{"formula": "amorphous Na2Si2O5 network", "case": "one He atom, most stable site in a single supercell, center 2.51 Å from the nearest unperturbed host atom, shortest guest–host distance d(He–Na) = 2.54 Å, static", "xc": "r2SCAN+rVV10", "remark": "a learned potential made the glass", "He Bader charge [e]": -0.01, "displacement of the most displaced atom of the amorphous host [Å]": 0.05, "glass-network distortion energy ΔE_dist [eV]": 0.00}
{"formula": "additional He atom in a-W2N", "case": "in one cell, at the most stable site, with nearby atoms N 2.20, W 2.22, N 2.23, N 2.24, W 2.40, N 2.46, N 2.50, W 2.77 Å away", "xc": "r²SCAN", "remark": "a learned potential made the glass", "He Bader charge [e]": -0.06, "estimated helium partial volume v_He [Å^3]": 3.3, "largest displacement of any host atom (here N) [Å]": 0.22}
{"formula": "Mo3Si", "sg": "Pm-3n, #223", "case": "He in an interstitial position, other low-energy He site, coordination shell 3 Mo + 1 Si, distance to nearest ideal Si position 1.66 Å", "xc": "r²SCAN", "Bader charge on He [e]": -0.18, "He Bader volume [Å^3]": 3.4}